Computed values

Task: estimate the DFT (LDA) result for zinc-blende boron monophosphide (uniaxial strain ∥ [001]: +2.4%).
Answer: hole mass (harmonic mean over directions) 0.279 m_e, energy relative to the unstrained cell 6.467 meV/atom and uniaxial stress, positive in tension 7.854 GPa

Task: estimate the PET-OMAD-S (machine-learned potential) result for cubic zinc monosulfide (at p = 7.5 GPa).
Answer: shear modulus (Hill average) 31.42 GPa, Young's modulus (Hill average) 86.02 GPa, elastic constant C11 132.8 GPa, elastic constant C12 97.49 GPa, elastic constant C44 46.25 GPa and Poisson's ratio (Hill average) 0.369
In experiments on ZnS (F-43m) at ambient pressure, the Young's modulus is 74.5 GPa (Cleartran grade). In experiments on ZnS (sphalerite, F-43m) at ambient pressure, the Poisson's ratio is 0.31 (isotropic polycrystal average). In experiments on ZnS (zinc blende, F-43m) at ambient pressure, the C12 is 62.7 GPa. In experiments on ZnS (zincblende, F-43m) at ambient pressure, the C44 is 44.8 GPa. In experiments on ZnS (β, F-43m) at ambient pressure, the shear modulus is 31.2 GPa and the C11 is 104.62 GPa (single crystal).

Task: estimate the DFT (PBEsol) result for GePbSeTe in R3m.
Answer: electron effective mass 0.14 electron masses

Q: What does DFT (PBEsol) give for GaN2Y in P3m1 (-2% isotropic strain within the (0001) plane)?
A: The volume is 14.3 Å³ per atom.